## Nb2YRb2CsO8 (No. 164), (01-11) face
r2SCAN results
remark: perhaps lowered by a distortion
surface energy: 0.46 J/m2

## TaCoSi (Pnma), (012) surface, no spin
PBEsol results
surface energy: 3.14 J/m2

## AlNiHf6Sb (No. 174), (10-10) face, spin-restricted
r2SCAN results
surface energy: 1.88 J/m2

## AlScLa2O6 (No. 87), (100) face
r2SCAN results
surface energy: 1.23 J/m2

## Th2Zr2Ir (I4/mmm), (103) surface
r2SCAN results
surface energy: 1.07 J/m2

## Be2RuNi2Tm (No. 65), (001) face, spin-restricted
r2SCAN results
surface energy: 2.33 J/m2

## V4N (P3121), (01-11) surface
r2SCAN results
surface energy: 2.42 J/m2

## Ti3MgN (No. 221), (310) face
r2SCAN results
surface energy: 2.22 J/m2

## NbW9 (R-3m), (11-20) surface
r2SCAN results
surface energy: 3.45 J/m2

## Pd3P (Pnma), (121) surface
r2SCAN results
remark: perhaps lowered by a distortion
surface energy: 1.30 J/m2

## Zr3P (Pnma), (121) surface
PBEsol results
surface energy: 1.99 J/m2

## Be3Ir4Si (No. 139), (110) face
r2SCAN results
surface energy: 2.81 J/m2

## MgZnBe6O8 (I-4m2), (114) surface
r2SCAN results
surface energy: 1.30 J/m2

## Sn3Zn4CdHg3PbO16 (No. 1), (110) face
r2SCAN results
surface energy: 0.84 J/m2

## Mg2ZnSeS2 (Cmc21), (010) surface
r2SCAN results
surface energy: 0.54 J/m2

## HgZnSnO4 (P4122), (001) surface
r2SCAN results
surface energy: 0.83 J/m2